Computed values

| crystal | symmetry | system | functional | remark | equilibrium activation energy for diffusion by the N vacancy mechanism, relative to its most stable site (Ti-rich limit) [eV] | N-rich equilibrium activation enthalpy of diffusion via V_N, with its most stable site as the zero of energy [eV] |
|---|---|---|---|---|---|---|
| TiN | Fm-3m | In dissolved, Δμi ≤ 0 and vacancy E_f ≥ 0 as the only bounds on the rich limits, no limits from other compounds | optB86b-vdW on r2SCAN geometries | the same calculation in r2SCAN missed its lab check; this route is in doubt | 5.93 | 13.47 |